{"compound": "(11-20) hexagonal RhCo surface", "space_group": "P-6m2", "system": "5.2 Å thick film", "method": "vdW-DF-cx", "net magnetic moment μ [Bohr magnetons per atom]": 1.3}
{"compound": "RuFe", "system": "(110) film, about 8 Å thick, with Rh for the outermost Ru", "method": "LDA", "net magnetic moment μ [Bohr magnetons per atom]": 1.6}
{"compound": "Rh2CoNiTi2Al2", "space_group": "Cmmm", "method": "LDA", "remark": "doubtful", "net magnetic moment μ [Bohr magnetons per atom]": 0.0}
{"compound": "TaVO4", "space_group": "Cmmm", "method": "PBEsol", "net magnetic moment μ [Bohr magnetons per atom]": 0.3}